{"compound": "SrTiO3", "space_group": "P4mm", "system": "(001) plane strained biaxially by -0.8%", "method": "PBE", "remark": "doubtful: it includes the strain energy of another functional's geometry", "strain energy [meV atom⁻¹]": 5.587}
{"compound": "CdZnS2", "space_group": "P3m1", "system": "+1.5% [1-100] uniaxial strain, lateral dimensions fixed", "method": "Stillinger-Weber (force field)", "strain energy [meV atom⁻¹]": 2.132, "axial stress under uniaxial loading (tensile positive) [GPa]": 2.039}
{"compound": "Ga6P3As2Sb", "space_group": "Cm", "system": "(010) plane strained biaxially by +2%", "method": "PBEsol", "strain energy [meV atom⁻¹]": 8.116, "avg. in-plane stress (+ = tension) [GPa]": 2.929}
{"compound": "SnSi3Ge4", "space_group": "Cm", "system": "+1.5% biaxial strain in the (100) plane", "method": "PET-OMat-S (machine-learned potential)", "strain energy [meV atom⁻¹]": 4.812, "avg. in-plane stress (+ = tension) [GPa]": 2.129}
{"compound": "SnGe", "space_group": "R-3m", "system": "+1.5% biaxial strain in the (0001) plane", "method": "GFN1-xTB (tight binding)", "strain energy [meV atom⁻¹]": 4.478, "avg. in-plane stress (+ = tension) [GPa]": 1.685}
{"compound": "GaAlAs2", "space_group": "P3m1", "system": "(0001) in-plane biaxial strain of +4.5%, no out-of-plane cell relaxation", "method": "PBEsol", "strain energy [meV atom⁻¹]": 46.28, "avg. in-plane stress (+ = tension) [GPa]": 6.487}
{"compound": "EuSnN2", "space_group": "P3m1", "system": "(10-10) plane strained biaxially by -3%", "method": "MACE-MPA-0 (machine-learned potential)", "strain energy [meV atom⁻¹]": 3.765, "avg. in-plane stress (+ = tension) [GPa]": -1.329}
{"compound": "Ge2BiSbTeSe4", "space_group": "Cm", "system": "(100) plane strained biaxially by -3.6%", "method": "PET-OMat-S (machine-learned potential)", "strain energy [meV atom⁻¹]": 18.15, "avg. in-plane stress (+ = tension) [GPa]": -2.947}